Computed values

Compound  Symmetry  System  Method  Remark  Result
triclinic KVOBr3Cl  #1  -  DFT-r2SCAN  -  lattice constant b 6.736 Å; lattice constant c 7.282 Å; density 3.356 g/cm³; mean distance to the nearest neighbour 2.279 Å; shortest distance from Br to its first shell of neighbours 2.427 Å; longest distance from Br to its first shell of neighbours 2.459 Å
monoclinic W2OF8  #12  +1.2% biaxial strain in the (001) plane  r2SCAN+rVV10  -  lattice constant b 8.793 Å; lattice constant c 6.505 Å; density 5.230 g/cm³; mean distance to the nearest neighbour 1.881 Å; shortest distance from F to its first shell of neighbours 1.833 Å; longest distance from F to its first shell of neighbours 2.087 Å
monoclinic gold(III) phosphate  #15  -  DFT-r2SCAN  doubtful: two programs disagree under PBEsol  lattice constant b 5.753 Å
orthorhombic BiN2F5  #71  -  r2SCAN+D3(BJ)  doubtful  lattice constant b 7.406 Å; lattice constant c 8.903 Å